First-principles data

Crystal  Symmetry  Method  Remark  Bulk bandgap retention at the surface with a semilocal functional [%]
Ag₃PSe₄  #31  derived from a search for surface states (r2SCAN+rVV10)  -  90
Cu₂Al₂Te₃Se  #5  derived from a search for surface states (r2SCAN+rVV10)  may differ on a face or cut of like energy  75
Ca4In6O13  Iba2  derived from a search for surface states (r2SCAN)  may differ on a face or cut of like energy  61
ZrW₂O₈  #15  derived from a search for surface states (r2SCAN)  may differ on a face or cut of like energy  94
tetragonal CdP₂  -  derived from a search for surface states (r2SCAN)  -  100
TlBiS2  R-3m  derived from a search for surface states (r2SCAN)  a narrow gap among heavy atoms, without spin-orbit coupling  100
InAlO3  P63/mmc  derived from a search for surface states (r2SCAN)  -  61
rocksalt BaPo  -  derived from a search for surface states (r2SCAN+rVV10)  -  98
CaTaO₂N  #26  derived from a search for surface states (r2SCAN)  -  100
CaZr4O9  C2/m  derived from a search for surface states (r2SCAN)  may differ on a face or cut of like energy; a learned potential puts a cut that couldn't be used 0.14 J/m² lower; the crystal distorts in a learned potential  92
Sn₂P₂Se₆  #14  derived from a search for surface states (r2SCAN+rVV10)  -  100
AuScS₂  #166  derived from a search for surface states (r2SCAN)  -  100